Calculated properties

| Formula | Space group | Functional | Result |
|---|---|---|---|
| Ga4ZrTm (1 0 -3) | C2/m, monoclinic | r²SCAN | molecular N2 adsorption energy (DFT, r2SCAN) -0.83 eV |
| In15PbTe8S16 | Cm, monoclinic | HSEsol | E_f -0.5 eV atom⁻¹ |